Computed values

Compound & Space group & Case & Theory & Calculated smallest direct gap [eV] \\
\hline
delafossite silver aluminum oxide & R-3m, no. 166 & -1.2% [0001] uniaxial strain & PBE+D3 & 2.916 \\